HSE06 predicts that SrMoFeP2 (space group I-4m2) (parallel spins) has a calculated band gap of 0.00 eV.

B3PW91 gives Mg2CdZn2O5 (space group I-4m2) a calculated min. direct gap of 3.012 eV.